DFT results

formula, symmetry, theory, net magnetic moment μ [μB per atom]
CoTi3Te, P21/m, r²SCAN, 0.11
CrMnMg30O32, P4/mmm, r2SCAN+U, 0.14
Ti12RhGa3, P4/mmm, r²SCAN, 0.00
Fe4Ni7Pd, P-1, r²SCAN, 1.44
VLiK2F6, Fm-3m, r2SCAN+U, 0.20
In11Zr4Sc9, Cmmm, r²SCAN, 0.00
Np3K2CsS8, Pc, r2SCAN+rVV10, 0.57
FeMn2GeC, C2/m, r²SCAN, 0.00
AlGa2Y2, C2/m, r²SCAN, 0.14
Sn2CuLa2, C2/m, r²SCAN, 0.00
MoOF3, Cm, r2SCAN+U+rVV10, 0.00
FrAmSe2, R-3m, r2SCAN+rVV10, 1.50
MnRh3Pt, P21/m, r²SCAN, 0.00
NiPtSe4, P2/m, r2SCAN+rVV10, 0.04
MnSrNaH6, F-43m, r²SCAN, 0.00
Pt3RhFe, Cmcm, r²SCAN, 1.07